| Formula | Symmetry | System | Theory | Distance between Mo and its closest neighboring atom at the core, charge 0 [angstrom] | Löwdin charge on Mo at the dislocation core in charge state 0 [e] | Hirshfeld moment on the Mo atom at the dislocation core (q = 0) [μ_B] | Lowest-energy site to core center distance (q = 0) [angstrom] | Excess Voronoi cell volume in the defect-free core at its preferred segregation site (charge state 0) [%] |
|---|---|---|---|---|---|---|---|---|
| SiC | P6_3mc, #186 | Mo_Si at an a-type edge threading dislocation, polytype 4H, 1/3⟨11-20⟩(1-100) slip system, ξ = [0001], minimum-energy core among those found, linear defect density of 1 per 10.1 Å | r²SCAN | 1.87 | 0.93 | 1.08 | 0.8 | 36.3 |